First-principles data

| crystal | symmetry | case | method | remark | result |
|---|---|---|---|---|---|
| MoPt2-type WPt2 | - | single-crystalline, (011) top surface, in-plane current with I ⟂ [100], specularity parameter p = 0 at all surfaces | r2SCAN + a Boltzmann size-effect model | not checked against measurements; its bulk resistivity comes from a calculation that missed its lab check | square-wire resistivity at 295 K (5 nm wide) 78.1 μΩ cm; square-wire resistivity at 295 K (10 nm wide) 56.0 μΩ cm; square-wire resistivity at 295 K (20 nm wide) 44.9 μΩ cm |
| MoCo2B4 | Immm | (010) top surface, current in that plane and perpendicular to [100], single crystal with fully diffuse surfaces | r2SCAN + a Boltzmann size-effect model | not checked against measurements; its bulk resistivity comes from a calculation that missed its lab check | square-wire resistivity at 295 K (5 nm wide) 65.3 μΩ cm; square-wire resistivity at 295 K (10 nm wide) 40.4 μΩ cm; square-wire resistivity at 295 K (20 nm wide) 27.6 μΩ cm |
| Lu2Ni2Al | #71 | no grain boundaries, completely diffuse surface scattering, orientation average | PBEsol + a Boltzmann size-effect model | not checked against measurements; its bulk resistivity comes from a calculation that missed its lab check | square-wire resistivity at 295 K (5 nm wide) 59.2 μΩ cm; square-wire resistivity at 295 K (10 nm wide) 42.4 μΩ cm; square-wire resistivity at 295 K (20 nm wide) 34.0 μΩ cm; square-wire resistivity at 295 K (50 nm wide) 29.2 μΩ cm |
| LiIr3 | #44 | single-crystalline, (001) top surface, in-plane current with I ⟂ [100], specularity parameter p = 0 at all surfaces | r2SCAN + a Boltzmann size-effect model | not checked against measurements; its bulk resistivity comes from a calculation that missed its lab check | square-wire resistivity at 295 K (5 nm wide) 42.6 μΩ cm; square-wire resistivity at 295 K (10 nm wide) 32.9 μΩ cm; square-wire resistivity at 295 K (20 nm wide) 27.8 μΩ cm |